We ran PBEsol on YGa₃N₄ [P3m1] (remark: without LO-TO splitting) and found that its highest-frequency Γ mode without LO–TO splitting is 719 cm^-1.